DFT results

CaCeAs2 (R-3m) / r2SCAN+rVV10 / electron occupation of the 5d subshell per cerium atom: 2.3 / electron occupation of the 4f subshell per cerium atom: 1.0 / occupied Ce 4f band center relative to the valence band maximum: -0.50 eV / electron occupation of the 4s subshell per arsenic atom: 1.6 / occupied As 4s band center relative to the valence band maximum: -9.33 eV / electron occupation of the 4p subshell per arsenic atom: 4.1
monoclinic CaAgAu (C2/m) / DFT (r2SCAN) / closest Ag–Ag contact distance: 2.74 Å / shortest Ag–Au bond length: 2.74 Å / shortest Ca–Au bond length: 3.07 Å
orthorhombic Mg₄CoIn (Immm) / DFT (r2SCAN) / elastic stiffness constant C11: 109 GPa / elastic stiffness constant C12: 26.4 GPa / elastic stiffness constant C13: 16.4 GPa / elastic stiffness constant C22: 77.1 GPa / elastic stiffness constant C23: 28.6 GPa / elastic stiffness constant C33: 107 GPa
monoclinic Ca₈CuSn₂ (C2/m) / DFT (r2SCAN) / electric field gradient V_zz at Cu: -0.69 ×10²¹ V/m² / asymmetry parameter η of the Cu EFG tensor: 0.42 / absolute value of the nuclear quadrupole coupling constant of copper: 3.69 MHz / highest Cu NQR frequency: 1.90 MHz / electric field gradient V_zz at Sn: 5.67 ×10²¹ V/m² / asymmetry parameter η of the Sn EFG tensor: 0.91
tetragonal ZrNb₂Al₅ (I4/mmm) / DFT (r2SCAN) / ⟨q_Bader⟩(Zr): 0.81 e / ⟨q_Bader⟩(Nb): 0.04 e / ⟨q_Bader⟩(Al): -0.18 e
hexagonal BaIr (P6₃/mmc) / DFT (r2SCAN) / (ρλ)_max (worst transport axis): 79.4 ×10⁻¹⁶ Ω m²
orthorhombic K₅LaO₄ (Immm) / DFT (r2SCAN) / energy offset between the first and second valence bands: 0.00 eV
Ni4Pt15Cu (P4/mmm) / DFT (r2SCAN) / atomic volume: 14 Å³/atom